Simulation summary

Q: What does PBEsol0 give for BiLi3O4 (I-43m)?
A: The computed energy gap is 3.59 eV.

Q: What does HSE06 give for the (1 0 0) surface of D022 Ni3W (film thickness 8.9 Å)?
A: The work function φ is 4.92 eV.

Q: What does r²SCAN+SOC give for the neutral C vacancy in Si7C2Ge5 (C2) (supercell size: 56 atoms, reference: pure elements) (remark: doubtful: it includes the strain energy of another functional's geometry)?
A: The E_form is 2.32 eV.

Q: What does MS0 give for AlSc2N3 (P21/m) (remark: doubtful)?
A: The electron band mass is 0.34 mₑ.

Q: What does PET-OMat-S (machine-learned potential) give for the neutral Zr vacancy in ZrHfGe2 (R-3m) (supercell size: 28 atoms, reference: pure elements)?
A: The E_form is 3.66 eV.

Task: estimate the PBEsol result for a neutral Ni vacancy (next to 4 Co, 2 Cu and 6 Ni) in Co5Ni3Cu2 (Pm) (40-atom cell) (remark: doubtful: it relaxed to a cell whose proportions differ from the given one's by over 8%).
Answer: density of states N(E) averaged over approximately EF ± 0.4 eV 1.100 states/eV per atom, spin polarization near the Fermi level -66.16 %, total magnetic moment per cell 39.66 μB and highest spin magnetic moment among all atomic sites 1.751 μB

Q: What does r2SCAN give for a S substitutional on P in Pt3YP (Pm) (on 1 of 6 sublattice sites)?
A: The a is 3.976 angstrom, the b-axis length is 3.981 angstrom, the unit cell dimension c is 5.493 angstrom, the mean distance between the dopant and its 5 nearest neighbours is 2.425 angstrom and the volumetric strain based on volume per atom is 0.234 %.

Task: estimate the PBEsol result for the (100) surface of Fe5Ni7 (C2/m) (10.5 Å film).
Answer: net magnetic moment μ 1.51 μB per atom

Q: What does PET-OMat-S (machine-learned potential) give for the (1 1 0) surface of CuCo3 (P4/mmm) (film thickness 8.7 Å)?
A: The γ_surf is 2.28 J/m².

Q: What does r2SCAN give for ZrHf2SiC4 (P3m1)?
A: The computed largest energy gap near the Fermi level is 1.333 eV and the computed E_gap (HOMO-LUMO) is 1.333 eV.

Q: What does PET-OMat-S (machine-learned potential) give for W2NbSi6 (I4/mmm)?
A: The compression modulus is 196 GPa.

Task: estimate the PBEsol result for the (110) surface of B2 ScAg (Pm-3m) (12.0 Å film).
Answer: work function φ 3.66 eV

Task: estimate the AM05 result for an Al substitutional on Cu in L12 Cu3Au (on 1 of 24 sublattice sites) (remark: doubtful).
Answer: density of states N(E) averaged over approximately EF ± 0.4 eV 0.306 states/eV per atom

Task: estimate the r2SCAN result for Mn substituting for Ru in RuCo2NiAl4 (P4/mmm) (1 in 4).
Answer: spin polarization near the Fermi level 10.07 %, total magnetic moment per cell 7.684 μB and highest spin magnetic moment among all atomic sites 3.049 μB

Task: estimate the PET-OMat-S (machine-learned potential) result for Al2NiCuAg4Te8 (C2).
Answer: ΔEf -0.17 eV/atom

Q: What does HSE06 give for the neutral C vacancy in GaAuCr4C2 (P-6m2) (supercell size: 32 atoms, reference: pure elements) (remark: doubtful: it includes the strain energy of another functional's geometry)?
A: The E_form is 0.51 eV.

Task: estimate the r²SCAN+D3(BJ) result for the (11-20) surface of ZnCuPdCa (R3m) (film thickness 4.3 Å).
Answer: work function φ 3.91 eV

Q: What does r2SCAN give for the (11-20) surface of MnFe3Co3 (R3m) (4.9 Å film) (remark: doubtful)?
A: The work function φ is 4.12 eV.

Task: estimate the MACE-MPA-0 (machine-learned potential) result for the (100) surface of Hf6CN5 (C2/m) (6.8 Å film).
Answer: γ_surf 1.31 J/m²

Q: What does HSE06 give for a Si substitutional on Ga (site 1 of 2) in Ga2Ir2Fe2TiHf (P-4m2) (on 1 of 8 sublattice sites)?
A: The computed E_gap (HOMO-LUMO) is 0.000 eV, the total magnetic moment per cell is 1 μB and the highest spin magnetic moment among all atomic sites is 0.652 μB.

Q: What does r²SCAN+rVV10 give for a 2D sheet of HfSn2SiO6 (R3) (4 ML) (remark: doubtful)?
A: The electron affinity χ is 2.47 eV.

Task: estimate the PBEsol result for a slab cut parallel to the (110) plane of ZnAu2Ni (approx. thickness 8 Å, Pd instead of the outermost Au).
Answer: work function φ 4.84 eV

Q: What does N12 give for the (1 1 0) surface of Ni2La3Si3 (Cmcm) (film thickness 7.6 Å)?
A: The work function φ is 2.67 eV.

Q: What does PBEsol give for the (1 0 0) surface of AlInCu2S2Se2 (C2) (film thickness 13.8 Å)?
A: The γ_surf is 0.85 J/m².